At the a mean-field microkinetic model on RPBE//rev-vdW-DF2 (worse than guessing on published processes) level, thermal ALD of Ir on Ir(211) from Ir(MeCp)(chd), then H2 (doses: 10 Pa for 2 s then 100 Pa for 10 s, with 5 s purges, chd: 1,3-cyclohexadiene) (remark: this model missed its lab check; every site acts as a step edge in the model; the precursor already loosens a ligand as it lands; the model has no sink for the precursor's carbon, so any that stays limits growth; no growth of Ir; that may be false, as this functional puts deposition too far uphill) shows a net Ir growth per cycle (100 °C) of 0.034 atoms/nm².

According to a mean-field microkinetic model on r2SCAN+rVV10//rev-vdW-DF2 (worse than guessing on published processes), IrSi thermal ALD (IrCp(CO)2 → Si₃H₈) on IrSi(011) (Si-terminated, b < a < c) (doses: 10 Pa for 2 s then 100 Pa for 10 s, with 5 s purges) (remark: this model missed its lab check; growth from the precursor alone may be false; the precursor already loosens a ligand as it lands; the model has no sink for the precursor's carbon, so any that stays limits growth; no growth of IrSi, with solid SiC favoured; that may be false, as this functional puts deposition too far uphill; not yet steady) has a net Ir growth per cycle (100 °C) of 0.00 atoms/nm² and a net Si growth per cycle (100 °C) of 0.00 atoms/nm².